DFT results

Ti2ZrHfO8 [C222, #21]; PBEsol (remark: doubtful: the cell and its end members may not have kept one structure); energy of mixing from HfTiO4 and ZrTiO4 in the I-4m2 structure: 0.648 meV/atom